Simulation summary

Calculations on C2Hf4InLi (space group P-6m2) with DFT-r2SCAN yield an average DOS within approximately ±0.2 eV of the Fermi level of 0.496 states/eV per atom.